Calculated properties

InGaN2 (space group Pmc21)
functional: PET-OMAD-S (machine-learned potential)
θD from elastic constants: 461.7 K

tetragonal NbZn2Al (space group P4/mmm)
functional: r2SCAN
θD from elastic constants: 486.4 K

BiSbO4 (space group I41/amd)
functional: PBEsol
θD from elastic constants: 298.2 K

orthorhombic YInMn2O7 (space group Imma)
functional: PBEsol
θD from elastic constants: 625.3 K